Relaxed structures from a DFT study of the reaction Si2H6* → 2 SiH3* on Co/Si-terminated CoSi(100) precovered with 3.4 CH2CHCH2 per nm²

They can include metastable forms and reference structures, such as a clean host or a free molecule. Learned potentials proposed many of the starting structures, and made any amorphous part.

A slab (C12Co48H20Si48), relaxed in rev-vdW-DF2 with the first 48 atoms held:
128
Lattice="12.4992 0 0 -3.1248 9.3744 0 0 0 25" pbc="T T F"
Co 0 2.219 6
Co 6.25 2.219 6
Co 3.125 5.344 6
Co 9.374 5.344 6
Co 0 8.469 6
Co 6.25 8.469 6
Si 0.983 0 6.055
Si 7.232 0 6.055
Si 4.107 3.125 6.055
Si 10.357 3.125 6.055
Si 0.983 6.25 6.055
Si 7.232 6.25 6.055
Si 4.687 0.58 6.874
Si 10.937 0.58 6.874
Co 2.468 1.562 6.929
Co 8.718 1.562 6.929
Si 1.562 3.704 6.874
Si 7.812 3.704 6.874
Co -0.657 4.687 6.929
Co 5.593 4.687 6.929
Si -1.562 6.829 6.874
Si 4.687 6.829 6.874
Co 2.468 7.812 6.929
Co 8.718 7.812 6.929
Co 4.687 2.468 8.21
Co 10.937 2.468 8.21
Co 1.562 5.593 8.21
Co 7.812 5.593 8.21
Co -1.562 8.718 8.21
Co 4.687 8.718 8.21
Si 0.58 1.562 8.264
Si 6.829 1.562 8.264
Si 3.704 4.687 8.264
Si 9.954 4.687 8.264
Si 0.58 7.812 8.264
Si 6.829 7.812 8.264
Co 5.344 0 9.139
Co 11.594 0 9.139
Si 3.125 0.983 9.084
Si 9.374 0.983 9.084
Co 2.219 3.125 9.139
Co 8.469 3.125 9.139
Si 0 4.107 9.084
Si 6.25 4.107 9.084
Co -0.906 6.25 9.139
Co 5.344 6.25 9.139
Si 3.125 7.232 9.084
Si 9.374 7.232 9.084
Co 0.028 2.25 10.421
Co 6.258 2.231 10.415
Co 9.398 5.34 10.405
Co 3.14 5.362 10.422
Co 0.024 8.487 10.42
Co 6.255 8.46 10.405
Si 0.992 0.016 10.477
Si 4.104 3.126 10.503
Si 10.366 3.133 10.491
Si 0.982 6.25 10.509
Si 7.228 6.232 10.483
Si 4.095 9.356 10.491
Si 4.71 0.551 11.327
Si 10.94 0.562 11.278
Co 8.73 1.506 11.286
Si 1.588 3.697 11.332
Si 7.827 3.665 11.287
Si -1.549 6.823 11.31
Si 4.714 6.789 11.324
Co 8.713 7.789 11.262
Co 2.474 1.547 11.385
Co 5.605 4.647 11.383
Co -0.656 4.679 11.4
Co 2.473 7.772 11.4
Co -1.53 8.732 12.55
Co 4.717 2.444 12.579
Co 10.995 2.446 12.565
Co 1.584 5.58 12.599
Co 7.862 5.557 12.564
Co 4.716 8.686 12.571
Si 6.849 1.535 12.833
Si 0.613 1.56 12.839
Si 9.976 4.674 12.819
Si 6.856 7.787 12.822
Si 3.733 4.666 12.869
Si 0.589 7.78 12.866
Co 8.541 3.01 13.338
Si 9.475 0.891 13.441
Si 9.401 7.221 13.386
Co 8.463 9.319 13.376
Co 2.253 3.064 13.501
Co 5.461 6.149 13.475
Co -0.991 6.239 13.534
Co 2.282 9.284 13.478
Si 3.263 0.863 13.61
Si 6.412 3.944 13.597
Si 0.114 4.033 13.618
Si 3.286 7.085 13.626
C 5.914 0.373 15.439
C 2.605 0.899 15.428
C 1.897 2.213 15.405
C -0.632 4.045 15.412
C -1.463 5.291 15.366
C 6.091 6.694 15.399
C 2.093 8.53 15.447
C 2.618 3.414 15.498
C 6.247 4.156 15.52
H 9.954 5.18 15.498
C 5.48 5.438 15.499
H 7.179 6.763 15.481
C 2.79 7.211 15.484
H 1.925 0.058 15.614
H 7 0.377 15.576
H 0.832 2.202 15.638
H 11.267 3.141 15.588
C -0.894 6.56 15.57
H 3.688 3.354 15.703
H 5.557 7.597 15.699
H 1.04 8.531 15.722
H 5.41 1.285 15.756
H 2.132 4.325 15.849
H 4.434 5.379 15.799
H 2.126 6.389 15.779
H 0.148 6.621 15.888
H -1.526 7.388 15.895
H 5.721 3.335 16.022
H 7.253 4.262 15.956
H 3.407 0.896 16.182
H 0.146 4.119 16.187
H 3.657 7.228 16.161
